Calculations on rhombohedral Al₂ZnGeO₆ [#146] with QSGW yield a computed direct band gap of 7.464 eV. Calculations on Cd4ZnSeTe4 [R3m] with PET-OMat-S (machine-learned potential) yield a formation energy from the elements of -0.48 eV per atom. Calculations on tetragonal Cu₃Ti [#123] with TM (remark: doubtful) yield a formation energy from the elements of 0.14 eV per atom. With HSE06, we obtain for cubic BiIrTi [#216] an electron band mass of 0.27 m0. Calculations on rhombohedral TiHf₂S₆ [#148] with rVV10 yield an average volume per atom of 21.7 Å^3/atom. With BLYP, we obtain for CaLaIrIn [Amm2] a formation energy from the elements of -0.64 eV per atom. Calculations on cubic InS (indium monosulfide) [#216] with LDA yield a D(E) averaged from about 0.2 eV below to about 0.2 eV above EF of 0.598 states/eV per atom and an average band velocity magnitude at EF of 4.535 10⁵ m/s. Calculations on rhombohedral GaVF₆ [#148] with PBEsol yield a frequency of the lowest Γ-point optical mode (negative values denote imaginary frequencies) of 118.3 cm⁻¹.